DFT results

CsRbHfCl6 in F-43m by r²SCAN => highest Gamma-point phonon wavenumber of the calculated cell 329.0 1/cm, formation energy referenced to the R-3 phases of Rb2HfCl6 and Cs2HfCl6 2.327 meV atom⁻¹
Bi2O2S in Pnnm, under an applied pressure of 12 GPa by PBEsol => highest Gamma-point phonon wavenumber of the calculated cell 569.8 1/cm
Bi2Rh in C2/m by HSE06 => highest Gamma-point phonon wavenumber of the calculated cell 135.3 1/cm
PtPdCo2Ni2 in Imm2 by PET-OMat-S (machine-learned potential) => highest Gamma-point phonon wavenumber of the calculated cell 375.7 1/cm
YFeOSe2 in C2/m by r²SCAN (remark: doubtful) => highest Gamma-point phonon wavenumber of the calculated cell 475.9 1/cm
Cd3Zn2Sn in P4/mmm by PET-OMAD-S (machine-learned potential) => highest Gamma-point phonon wavenumber of the calculated cell 143.2 1/cm
Rb2KNa3F6 in C2 by HSE06 => highest Gamma-point phonon wavenumber of the calculated cell 354.3 1/cm
Ag2B in Pnnm, with the lattice vectors of Pd2B by PET-MAD-S 1.6 (machine-learned potential) => highest Gamma-point phonon wavenumber of the calculated cell 648.9 1/cm
Al2Se3 in I41md by PBEsol => highest Gamma-point phonon wavenumber of the calculated cell 454.0 1/cm
TlGaCl2F4 in C2/m by r²SCAN => highest Gamma-point phonon wavenumber of the calculated cell 516.9 1/cm
Hf3S5Te in R3 by HSE06+D3 => highest Gamma-point phonon wavenumber of the calculated cell 321.9 1/cm
InGaO2 in R-3m by MACE-MPA-0 (machine-learned potential) => highest Gamma-point phonon wavenumber of the calculated cell 566.3 1/cm
LaCN2Cl in P2_1/m by r²SCAN => highest Gamma-point phonon wavenumber of the calculated cell 2061 1/cm
Y3NiAg2 in C2/m by MACE-MPA-0 (machine-learned potential) => highest Gamma-point phonon wavenumber of the calculated cell 140.9 1/cm
MnO in Cmc21, -3% biaxial strain in the (001) plane by r²SCAN => highest Gamma-point phonon wavenumber of the calculated cell 531.2 1/cm, largest local magnetic moment (spin contribution) 4.029 μ_B, E_strained − E_unstrained 9.341 meV atom⁻¹, average in-plane normal stress (+ tensile, − compressive) -3.887 GPa; vs measured: unstrained MnO (Fm-3m): ordered moment = 5 μB (for Mn, neutron diffraction)
cubic CdF2 by r²SCAN => highest Gamma-point phonon wavenumber of the calculated cell 313.1 1/cm